DFT results

## Hf2InS (#160)
DFT (PBEsol) results
Debye temperature (elastic): 267.8 K